crystal  space group  functional  result  experimental value
Sn5O6  P2_1/c, No. 14  r²SCAN+rVV10  ρ 6.04 g/cm3; energy relative to competing phases 166 meV/atom; E_coh 4.52 eV per atom  -
BaSrZrSnO6  F-43m, No. 216  DFT-r2SCAN  ρ 6.23 g/cm3; energy relative to competing phases 20 meV/atom; E_coh 5.99 eV per atom  -
Cu16Zn7CrSn8S32  C2, No. 5  HSEsol  ρ 4.65 g/cm3; energy relative to competing phases 15 meV/atom  -
Y2HfN  Immm, No. 71  DFT-r2SCAN  ρ 6.95 g/cm3; energy relative to competing phases 87 meV/atom; E_coh 5.77 eV per atom; Fermi-level density of states 0.61 per eV per atom  -
Gd3Pd2  Pbam, No. 55  DFT-r2SCAN  ρ 9.27 g/cm3; energy relative to competing phases 35 meV/atom; Fermi-level density of states 0.71 per eV per atom  -
zirconium ditelluride  P-3m1, No. 164  vdW-DF-cx  ρ 6.65 g/cm3; energy relative to competing phases -44 meV/atom; Fermi-level density of states 0.35 per eV per atom  density 6.38 g/cm³
Ir3Ga5  P-4n2, No. 118  DFT-r2SCAN  ρ 12.74 g/cm3; energy relative to competing phases -33 meV/atom; E_coh 4.96 eV per atom; Fermi-level density of states 0.07 per eV per atom  -
ScMoN2  P6_3/mmc, No. 194  DFT-r2SCAN  ρ 6.72 g/cm3; E_coh 6.03 eV per atom; Fermi-level density of states 0.758 per eV per atom  -
wurtzite-stannite Li2CdGeS4  -  r²SCAN+rVV10  ρ 3.24 g/cm3; energy relative to competing phases -11 meV/atom; E_coh 3.61 eV per atom  -
ScCd3  P63/mmc  r²SCAN+rVV10  ρ 7.65 g/cm3; energy relative to competing phases -29 meV/atom; E_coh 2.30 eV per atom; Fermi-level density of states 0.55 per eV per atom  -
MgRuSb  P4/nmm, No. 129  r²SCAN+rVV10  ρ 7.07 g/cm3; energy relative to competing phases -27 meV/atom; E_coh 4.12 eV per atom; Fermi-level density of states 0.61 per eV per atom  -
Sc10In3Te3  P-62m, No. 189  r²SCAN+rVV10  ρ 5.34 g/cm3; energy relative to competing phases 29 meV/atom; E_coh 4.36 eV per atom; Fermi-level density of states 0.49 per eV per atom  -